## Si3Ge (space group P-4m2) in which Sb replaces 0.521% of the Si atoms (1.9×10²⁰ cm⁻³), ordered alloy, periodic array of neutral dopants, site beside 2 Si and 2 Ge, at the undoped r2SCAN lattice, a competing form, moved to the site beside 4 Si, site symmetry -42m
r²SCAN results
remark: not checked against measurements
energy relative to the preferred form with site symmetry mm2: 0.08 eV
mean nearest-neighbor distance of Sb: 2.570 Å
displacement of Sb from the lattice site: 0.00 Å

## bulk Ge (Fd-3m) containing O_Ge defects at a site fraction of 0.781% (3.4×10²⁰ cm⁻³), periodic array of neutral dopants, at the undoped r2SCAN lattice, lowest competing form, site symmetry 3m
r²SCAN results
remark: not checked against measurements
energy relative to the preferred form with site symmetry mm2: 0.08 eV
mean nearest-neighbor distance of O: 2.302 Å
shortest nearest-neighbor distance of O: 2.042 Å
longest nearest-neighbor distance of O: 3.084 Å
displacement of O from the lattice site: 0.82 Å